crystal; theory; remark; static relative permittivity εr
Se0.42Te0.25As0.22Ge0.11 glass; DFT (r2SCAN); a learned potential made the glass; 12.5
amorphous Zn67Ga25In8 oxide; DFT (r2SCAN); a learned potential made the glass; 12.9